PBEsol predicts that K3PtH6 (P-3m1, no. 164) has a net spin moment of 0.08 μ_B/atom.

r²SCAN+rVV10 gives CuBr2Cl5 (P2_1/m, no. 11) a net spin moment of 0.00 μ_B/atom.